DFT results

AlScPAs (P3m1, No. 156) | LDA | hole conductivity effective mass (directional harmonic mean) 0.394 mₑ
AuAgBaSe$_2$ (Cmme, No. 67) | GGA-PBEsol | hole conductivity effective mass (directional harmonic mean) 0.256 mₑ | shear modulus (VRH average) 15.82 GPa | isotropic Young's modulus in the Voigt–Reuss–Hill (VRH) scheme 43.31 GPa | ν$_H$ 0.369 | v$_L$ (polycrystal) 3.050 km s⁻¹
ZnMg$_4$Se$_5$ (I4/m, No. 87) | GGA-PBEsol (remark: doubtful) | hole conductivity effective mass (directional harmonic mean) 0.565 mₑ
BaCu2SiSe2Te2 (C2) | TASK | hole conductivity effective mass (directional harmonic mean) 1.524 mₑ
Zn$_2$PBr (P$\bar{4}$m2, No. 115) | GGA-PBEsol (remark: doubtful) | hole conductivity effective mass (directional harmonic mean) 0.479 mₑ
Cd$_2$Mg$_2$SeS$_3$ (Pmm2, No. 25) | GGA-PBEsol | hole conductivity effective mass (directional harmonic mean) 0.467 mₑ | shear modulus (VRH average) 42.08 GPa | isotropic Young's modulus in the Voigt–Reuss–Hill (VRH) scheme 106.8 GPa | highest phonon frequency at q = 0 for the cell used in the calculation 274.2 cm⁻¹ | energy of mixing ΔE$_{mix}$ (reference states: MgCdS$_2$ and MgCdSe$_2$, both in space group Pmmn) 12.98 meV per atom | ν$_H$ 0.269
ZnCdMgO$_3$ (Imm2, No. 44) | optPBE-vdW | hole conductivity effective mass (directional harmonic mean) 0.610 mₑ
K3Mg2F7 (I4/mmm) | GGA-PBEsol | hole conductivity effective mass (directional harmonic mean) 3.404 mₑ | shear modulus (VRH average) 32.49 GPa | isotropic Young's modulus in the Voigt–Reuss–Hill (VRH) scheme 81.87 GPa | C11 113.0 GPa | C12 29.59 GPa
SrSnF6 (R-3m) | r²SCAN (remark: doubtful) | hole conductivity effective mass (directional harmonic mean) 2.718 mₑ
Bi$_4$Mg$_5$Ca (P$\bar{3}$m1, No. 164) | r²SCAN | hole conductivity effective mass (directional harmonic mean) 0.112 mₑ | shear modulus (VRH average) 19.22 GPa | isotropic Young's modulus in the Voigt–Reuss–Hill (VRH) scheme 49.73 GPa | C11 71.96 GPa | C12 32.48 GPa
Zn$_2$HgCd$_2$S$_5$ (R3m, No. 160) | GGA-PBEsol | hole conductivity effective mass (directional harmonic mean) 0.320 mₑ
Mg$_3$Ge$_2$CN$_6$ (C2/m, No. 12) | revTPSS | hole conductivity effective mass (directional harmonic mean) 0.943 mₑ
AgK$_3$Cl$_4$ (Cmmm, No. 65) | GGA-PBEsol (remark: doubtful) | hole conductivity effective mass (directional harmonic mean) 4.200 mₑ
aluminum orthoarsenate (F$\bar{4}$3m, No. 216) | GGA-PBEsol (remark: doubtful) | hole conductivity effective mass (directional harmonic mean) 1.760 mₑ
In$_2$ScNaCl$_6$ (R3, No. 146) | r2SCAN+SOC (remark: doubtful) | hole conductivity effective mass (directional harmonic mean) 1.516 mₑ
Cu$_2$InLaO$_4$ (P$\bar{3}$m1, No. 164) | GGA-PBEsol | hole conductivity effective mass (directional harmonic mean) 1.895 mₑ | shear modulus (VRH average) 23.07 GPa | isotropic Young's modulus in the Voigt–Reuss–Hill (VRH) scheme 64.76 GPa | C11 142.6 GPa | C12 77.50 GPa